First-principles data

the gas-phase reaction Rh(allyl)(CO)2 → Rh(CO)2 + allyl
functional: CCSD(T)//PBE0-D3(BJ)
remark: not checked against measurements; the program warned about an electronic state
bond dissociation enthalpy at 298 K: 340.2 kJ/mol

gas-phase reaction Pd(iPr-amd)2 → Pd(iPr-amd) + iPr-amd, iPr-amd: N,N'-diisopropylacetamidinato
functional: ωB97M-V//PBE0-D3(BJ)
remark: not checked against measurements
bond dissociation enthalpy at 298 K: 305.3 kJ/mol
Gibbs energy of reaction at 298 K and 1 bar: 233 kJ/mol
Gibbs energy of reaction at 500 K and 1 bar: 183 kJ/mol
Gibbs energy of reaction at 700 K and 1 bar: 133 kJ/mol

gas-phase reaction ScF → Sc + F
functional: ωB97M-V//PBE0-D3(BJ)
remark: not checked against measurements; spin-contaminated; a ground state's spin is unsure
bond dissociation enthalpy at 298 K: 591.3 kJ/mol
Gibbs energy of reaction at 298 K and 1 bar: 558 kJ/mol
Gibbs energy of reaction at 500 K and 1 bar: 535 kJ/mol
Gibbs energy of reaction at 700 K and 1 bar: 512 kJ/mol

gas-phase reaction ZrF4 → ZrF3 + F
functional: CCSD(T)//PBE0-D3(BJ)
remark: not checked against measurements
bond dissociation enthalpy at 298 K: 650.5 kJ/mol

gas-phase reaction AsH2(NHMe) → AsH2 + NHMe
functional: ωB97M(2)//PBE0-D3(BJ)
remark: not checked against measurements
bond dissociation enthalpy at 298 K: 256.2 kJ/mol

gas-phase reaction Sr(NEt2)2 → Sr(NEt2) + NEt2
functional: ωB97M-V//PBE0-D3(BJ)
remark: not checked against measurements
bond dissociation enthalpy at 298 K: 269.1 kJ/mol
Gibbs energy of reaction at 298 K and 1 bar: 220 kJ/mol
Gibbs energy of reaction at 500 K and 1 bar: 183 kJ/mol
Gibbs energy of reaction at 700 K and 1 bar: 147 kJ/mol

the gas-phase reaction TeMePh → TeMe + Ph
functional: CCSD(T)//PBE0-D3(BJ)
remark: not checked against measurements; spin-orbit coupling is treated only roughly
bond dissociation enthalpy at 298 K: 266.9 kJ/mol

gas-phase reaction Sc(Me-amd)3 → Sc(Me-amd)2 + Me-amd, Me-amd: N,N'-dimethylacetamidinato
functional: PBE0-D3(BJ)
remark: not checked against measurements
bond dissociation enthalpy at 298 K: 436.9 kJ/mol
reaction entropy at 298 K and 1 bar: 204 J/(mol K)

the gas-phase reaction CrCl3 → CrCl2 + Cl
functional: ωB97M-V//PBE0-D3(BJ)
bond dissociation enthalpy at 298 K: 275.2 kJ/mol
Gibbs energy of reaction at 298 K and 1 bar: 236 kJ/mol
Gibbs energy of reaction at 500 K and 1 bar: 209 kJ/mol
Gibbs energy of reaction at 700 K and 1 bar: 181 kJ/mol

gas-phase reaction ZrCl3(OSiH3) → ZrCl3 + OSiH3
functional: ωB97M(2)//PBE0-D3(BJ)
remark: not checked against measurements
bond dissociation enthalpy at 298 K: 555.6 kJ/mol

gas-phase reaction MnI3 → MnI2 + I
functional: ωB97M(2)//PBE0-D3(BJ)
bond dissociation enthalpy at 298 K: 72.9 kJ/mol

gas-phase reaction InH2I → InH2 + I
functional: ωB97M(2)//PBE0-D3(BJ)
remark: not checked against measurements
bond dissociation enthalpy at 298 K: 301.4 kJ/mol

gas-phase reaction InMe2(O2CH) → InMe2 + O2CH
functional: ωB97M(2)//PBE0-D3(BJ)
remark: not checked against measurements
bond dissociation enthalpy at 298 K: 460.4 kJ/mol

gas-phase reaction MoCl5(NEt2) → MoCl5 + NEt2
functional: r2SCAN-D4//PBE0-D3(BJ)
remark: not checked against measurements; the program warned about an electronic state
bond dissociation enthalpy at 298 K: 145.4 kJ/mol

gas-phase reaction Hf(OMe)3(OEt) → Hf(OMe)2(OEt) + OMe
functional: r2SCAN-D4//PBE0-D3(BJ)
remark: not checked against measurements
bond dissociation enthalpy at 298 K: 459.1 kJ/mol

the gas-phase reaction Zr(MeCp)2Me(OMe) → Zr(MeCp)2(OMe) + Me
functional: ωB97M-V//PBE0-D3(BJ)
remark: not checked against measurements
bond dissociation enthalpy at 298 K: 252.5 kJ/mol
Gibbs energy of reaction at 298 K and 1 bar: 203 kJ/mol
Gibbs energy of reaction at 500 K and 1 bar: 169 kJ/mol
Gibbs energy of reaction at 700 K and 1 bar: 136 kJ/mol